Calculated properties

Crystal  Functional  Remark  Result
cubic CaF2(111)/monolayer WSe2  r²SCAN+rVV10  an idealized interface; this method failed its lab check  inverse interface capacitance 1/C_i (ions relaxed) 8.4 m²/F; additional equivalent oxide thickness (EOT) including ionic relaxation 2.9 Å
InAs0.9375P0.0625–In0.125Ga0.875As heterointerface (substrate: InP(001))  HSE06 + SOC  -  barrier height for electrons going from InAs0.9375P0.0625 to In0.125Ga0.875As 0.252 eV; barrier height for holes going from InAs0.9375P0.0625 to In0.125Ga0.875As -0.024 eV; calculated energy gap of InAs0.9375P0.0625 0.388 eV; calculated energy gap of In0.125Ga0.875As 0.616 eV